First-principles data

When Yb3AuHg2Cd3 (P-62m) is calculated with r²SCAN, the theoretical bandgap energy is 0.00 eV.

We ran r²SCAN on Na$_{2}$AgCd$_{5}$ (I4/mmm) and found that its theoretical bandgap energy is 0.00 eV.

We ran HSE06 on NiGe3P4 (I-42m) and found that its theoretical bandgap energy is 0.34 eV.

We ran HSE06 on CaMnCdP2 (P21/m) and found that its theoretical bandgap energy is 1.37 eV.

When Li$_{2}$BiO$_{2}$(OH) (P2$_{1}$/m) is calculated with r2SCAN+D4, the theoretical bandgap energy is 1.54 eV.

When rock salt ScBi (Fm$\bar{3}$m) is calculated with r²SCAN, the theoretical bandgap energy is 0.00 eV.

When NaYCl$_{4}$ (P$\bar{1}$) is calculated with r2SCAN+rVV10, the theoretical bandgap energy is 4.92 eV.

We ran HSE06 on TlAg(CN)$_{2}$ (P4/mmm) and found that its theoretical bandgap energy is 3.19 eV.

We ran G0W0 with spin-orbit coupling on Rb2BiH (Pnma) and found that its theoretical bandgap energy is 1.38 eV.

When ZnAlSbSe (Pmn2$_{1}$) is calculated with HSE06, the theoretical bandgap energy is 1.59 eV.

We ran GW (G0W0 from r2SCAN) on NaAuSe (Cmcm) (start: r²SCAN) and found that its theoretical bandgap energy is 3.00 eV.

When BaCaBe$_{4}$As$_{4}$ (P$\bar{3}$m1) is calculated with GW (G0W0 from r2SCAN), the theoretical bandgap energy is 0.78 eV.